Computed values

| compound | case | method | remark | result |
|---|---|---|---|---|
| glassy InGaZnO<sub>4</sub> | O atom (bonded to 1 Ga and 2 Zn; 3.16 Å from the defect) at interstitial H (charge +1; as a hydroxyl; nearest metals Ga at 2.4 Å, Zn at 2.6 Å, Ga at 2.6 Å, Ga at 3.1 Å and Zn at 3.1 Å) | HSE06 on r2SCAN geometries | such values missed their lab check; a learned potential made the glass | C_Q(¹⁷O) 4.87 MHz |
| amorphous In-Ga-Zn oxide (In:Ga:Zn = 1:3:2) | O atom (bonded to 1 Ga and 2 Zn at 1.86 to 1.91 Å), defect-free, quenched sample 4 | DFT-r2SCAN | such values missed their lab check; a learned potential made the glass | C_Q(¹⁷O) 4.42 MHz; asymmetry η<sub>Q</sub> of the quadrupole coupling tensor 0.25 |
| a-In–Ga–Zn–O with cation ratio In:Ga:Zn = 5:1:3 | O atom (bonded to 1 In, 1 Ga and 2 Zn at 1.84 to 2.12 Å), defect-free, quenched sample 4 | LAK on r2SCAN geometries | such values missed their lab check; a learned potential made the glass | C_Q(¹⁷O) -2.28 MHz |
| a-In–Ga–Zn–O with cation ratio In:Ga:Zn = 3:1:2 | O atom (bonded to 3 Ga; 2.94 Å from the defect) at an O vacancy holding one H (charge +1; as H on metal; the missing O was bonded to 2 In and 1 Ga; nearest metals Ga at 1.8 Å, In at 2.2 Å, In at 2.4 Å, Ga at 3.4 Å and Zn at 3.5 Å) | HSE06 on r2SCAN geometries | such values missed their lab check; a learned potential made the glass | C_Q(¹⁷O) 6.36 MHz |
| a-In–Ga–Zn–O with cation ratio In:Ga:Zn = 3:1:1 | O atom (bonded to 4 In; 2.78 Å from the defect) at an O vacancy holding two H (charge 0; as two H on metals; the missing O was bonded to 1 In and 3 Zn; nearest metals Zn at 1.9 Å, Zn at 2.1 Å, In at 2.1 Å, Zn at 2.8 Å and Zn at 3.3 Å) | DFT-r2SCAN | such values missed their lab check; a learned potential made the glass | C_Q(¹⁷O) 1.74 MHz; asymmetry η<sub>Q</sub> of the quadrupole coupling tensor 0.73 |
| glassy Ga<sub>2</sub>O<sub>3</sub> | O atom (bonded to 3 Ga at 1.83 to 1.94 Å), defect-free, quenched sample 3 | HSE06 on r2SCAN geometries | such values missed their lab check; a learned potential made the glass | C_Q(¹⁷O) 6.48 MHz |
| amorphous In2O3 | O atom (bonded to 4 In; 3.28 Å from the defect) at an O vacancy holding two H (charge +2; as one H on metal and a hydroxyl; the missing O was bonded to 4 In; nearest metals In at 2.0 Å, In at 2.3 Å, In at 2.4 Å, In at 3.0 Å and In at 3.7 Å) | HSE06 on r2SCAN geometries | such values missed their lab check; a learned potential made the glass | C_Q(¹⁷O) 3.72 MHz |
| a-In–Ga–Zn–O with cation ratio In:Ga:Zn = 5:1:6 | O atom (bonded to 2 In and 1 Zn; to 2 In and 2 Zn without the defect; 3.71 Å from the defect) at interstitial H (charge +1; as a hydroxyl; nearest metals Zn at 2.5 Å, Zn at 2.6 Å, In at 2.6 Å, In at 2.6 Å and In at 2.8 Å) | LAK on r2SCAN geometries | such values missed their lab check; a learned potential made the glass | C_Q(¹⁷O) 4.56 MHz |
| indium gallium oxide (amorphous, 1 In per 2 Ga) | O atom (bonded to 1 In and 2 Ga at 1.83 to 2.12 Å), defect-free, quenched sample 1 | r2SCAN with semicore states | such values missed their lab check; a learned potential made the glass | C_Q(¹⁷O) 5.98 MHz |
| a-In–Ga–Zn–O with cation ratio In:Ga:Zn = 2:3:1 | O atom (bonded to 2 In and 1 Ga; 2.86 Å from the defect) at interstitial H (charge +1; as a hydroxyl; nearest metals Ga at 2.6 Å, In at 2.6 Å, Ga at 2.7 Å, In at 2.8 Å and In at 3.0 Å) | LAK on r2SCAN geometries | such values missed their lab check; a learned potential made the glass | C_Q(¹⁷O) 4.40 MHz |
| a-In–Ga–Zn–O with cation ratio In:Ga:Zn = 1:1:2 | O atom (bonded to 1 In and 3 Zn; 3.94 Å from the defect) at interstitial H (charge -1; as a hydroxyl; nearest metals Zn at 2.3 Å, In at 2.5 Å, In at 2.8 Å, Zn at 2.8 Å and Ga at 3.1 Å) | DFT-r2SCAN | such values missed their lab check; a learned potential made the glass; it may ionize in a larger cell; metals trap two of the electrons, and in HSE06 such forms are almost never as stable as charge +1; includes a lasting rearrangement of the glass | C_Q(¹⁷O) -2.88 MHz; asymmetry η<sub>Q</sub> of the quadrupole coupling tensor 0.51 |
| a-In–Ga–Zn–O with cation ratio In:Ga:Zn = 1:4:1 | O atom (neighbours Ga at 1.85 Å (which has 4 O), Zn at 1.89 Å (4 O), In at 2.05 Å (5 O); 3.82 Å from the defect) at an O vacancy (charge +2; the missing O was bonded to 1 In and 2 Ga; nearest metals Ga at 1.7 Å, Ga at 2.1 Å, In at 2.8 Å, Zn at 3.0 Å and Ga at 3.4 Å) | HSE06 on r2SCAN geometries | such values missed their lab check; a learned potential made the glass | C_Q(¹⁷O) 5.40 MHz; asymmetry η<sub>Q</sub> of the quadrupole coupling tensor 0.28 |